Calculated properties

rev-vdW-DF2 run on AlH3I(ads) → AlH3(ads) + I(ads) on Al-terminated Al3Ta(110) finished: transition-state Al–I bond length for the bond being broken = 2.99 Å, absolute value of the transition-state imaginary frequency, frozen slab = 164 1/cm, net QTAIM charge on the adsorbate in the transition state = -1.36 e, ZPE difference between transition state and initial state = -0.02 eV
rev-vdW-DF2 run on AlI* → Al* + I* on Al3Sc(111) (Al/Sc termination) finished: transition-state Al–I bond length for the bond being broken = 3.23 Å, absolute value of the transition-state imaginary frequency, frozen slab = 32 1/cm, net QTAIM charge on the adsorbate in the transition state = -0.41 e, ZPE difference between transition state and initial state = -0.02 eV
rev-vdW-DF2 run on elementary step AlI3* → AlI2* + I* at the Al/Co-terminated (110) surface of CoAl (remark: it probably has a faster way to split) finished: transition-state Al–I bond length for the bond being broken = 3.51 Å, absolute value of the transition-state imaginary frequency, frozen slab = 18 1/cm, net QTAIM charge on the adsorbate in the transition state = 0.02 e, ZPE difference between transition state and initial state = -0.01 eV
rev-vdW-DF2 run on AlH2I(ads) → AlH2(ads) + I(ads) on Al-terminated Al3Ti(110) finished: transition-state Al–I bond length for the bond being broken = 3.21 Å, absolute value of the transition-state imaginary frequency, frozen slab = 34 1/cm, net QTAIM charge on the adsorbate in the transition state = -1.15 e, ZPE difference between transition state and initial state = -0.03 eV
rev-vdW-DF2 run on elementary step AlFI* → AlF* + I* at the Al/Rh-terminated (110) surface of RhAl (remark: DFT didn't follow the whole path) finished: transition-state Al–I bond length for the bond being broken = 2.73 Å, absolute value of the transition-state imaginary frequency, frozen slab = 25 1/cm, net QTAIM charge on the adsorbate in the transition state = 0.59 e, ZPE difference between transition state and initial state = 0.00 eV